* zincite (zinc oxide), phosphorus incorporated on the oxygen sublattice (P_O), net spin 0 μB at charge +7 and 1 μB at charge +6: HISS (remark: it has rearranged away from the named sites; the same atoms are lower as another defect; an unsure charge correction; from an extrapolated curve; such values missed their lab check) energy released on relaxing charge state +6 from the equilibrium geometry of charge state +7 to its own 1.29 eV
* SnSSe (S-Sn-Se from the bottom) on ZrS2 bilayer in AbC BcA stacking, sites lettered from the bottom, anions in capitals, strained to a common lattice: LDA (remark: not checked against measurements) valence band edge Ev relative to the vacuum above the top surface -5.985 eV, vacuum-aligned CBM (top-side vacuum reference) -5.416 eV
* GaP (F-43m) with a substitutional tin concentration of 1.5×10²¹ cm⁻³ (6.25% of the gallium sublattice), periodic array of neutral dopants, at the undoped r2SCAN lattice: r2SCAN (remark: not checked against measurements; rough, as the carriers share unlike valleys) average linear lattice strain if the cell were allowed to relax 0.507 %, lattice strain Δa/a0 normalised by the number of dopant atoms per unit volume 3.28 Å³, computed change in Eg due only to the lattice strain from the dopants 0.025 eV
* silicon (space group Fd-3m), 90° Shockley partial dislocation with an Ti interstitial, Burgers vector 1/6⟨112⟩, line along ⟨110⟩, glide plane (111), core structure: glide set, with the single-period reconstruction, one defect per 15.4 Å of line: HSE06 on r²SCAN geometries (remark: the same calculation in r2SCAN missed its lab check; the clean core has a lower form, which was corrected for) defect–dislocation interaction energy, attraction counted as positive, Fermi energy 0.1 eV above the valence band edge 0.46 eV, defect–dislocation interaction energy, attraction counted as positive, Fermi energy 0.98 eV above the valence band edge 0.54 eV